DFT results

Q: What does the study of doping limits (r²SCAN+rVV10, against HSE06's band edges) give for WSeS (space group Pnma)?
A: The CBM energy minus n-type Fermi-level pinning energy is -1.01 eV and the lowest Fermi level attainable by p-type doping, referenced to the VBM is -1.99 eV.